First-principles data

With DFT (r2SCAN), we obtain for NaPdTeO6 (P-31c) a formation energy of -0.91 eV/atom.
With DFT (r2SCAN), we obtain for BaSrPtO4 (I4mm) a formation energy of -2.04 eV/atom.
With DFT (r2SCAN), we obtain for La2AgAl4Si3 (P-4m2) a formation energy of -0.36 eV/atom.
Calculations on Nb12In3Ga (Pmmm) with DFT (r2SCAN) yield a formation energy of -0.10 eV/atom.
With r2SCAN+U, we obtain for MgMn3(P2O7)2 (P21/c) a formation energy of -2.50 eV/atom.
Calculations on CsHfCl5 (Immm) with r2SCAN+rVV10 yield a formation energy of -2.25 eV/atom.
Calculations on KNOF2 (Pnma) with DFT (r2SCAN) yield a formation energy of -1.46 eV/atom.
With DFT (r2SCAN), we obtain for LaGa2Al3 (C2/m) a formation energy of -0.38 eV/atom.
Calculations on Sr2PtAu (P21/m) with DFT (r2SCAN) yield a formation energy of -0.88 eV/atom.
Calculations on Sr8InBi5 (I-4) with r2SCAN+rVV10 yield a formation energy of -0.99 eV/atom.
Calculations on SeIBr (Cm) with r2SCAN+rVV10 yield a formation energy of -0.04 eV/atom.
Calculations on CsLi2TaSe4 (Ama2) with r2SCAN+rVV10 yield a formation energy of -1.26 eV/atom.
With DFT (r2SCAN), we obtain for Hf4ZnGaN2 (P-6m2) a formation energy of -1.13 eV/atom.
Calculations on FeAsO2Cl (P2_1/m) with r2SCAN+U yield a formation energy of -1.28 eV/atom.
Calculations on V4Al3 (I4/mmm) with DFT (r2SCAN) yield a formation energy of -0.24 eV/atom.
Calculations on Mg2VPt3Sb3 (Cc) with DFT (r2SCAN) yield a formation energy of -0.70 eV/atom.
Calculations on Sr3MgIn (Cmcm) with DFT (r2SCAN) yield a formation energy of -0.26 eV/atom.
With r2SCAN+rVV10, we obtain for BaZnBiSb (I4/mmm) a formation energy of -0.72 eV/atom.
Calculations on Co3Ni12Cu (P4/mmm) with DFT (r2SCAN) yield a formation energy of 0.02 eV/atom.
Calculations on Ti2NbPd9 (P4/mmm) with DFT (r2SCAN) yield a formation energy of -0.53 eV/atom.
With r2SCAN+rVV10, we obtain for K3Sc3SnSe8 (R-3m) a formation energy of -1.59 eV/atom.
Calculations on elpasolite Cs2NaSmF6 with DFT (r2SCAN) yield a formation energy of -3.56 eV/atom.
Calculations on Cu6MgOF11 (P1) with r2SCAN+U yield a formation energy of -1.93 eV/atom.
Calculations on PdAu14Ga (Amm2) with DFT (r2SCAN) yield a formation energy of -0.05 eV/atom.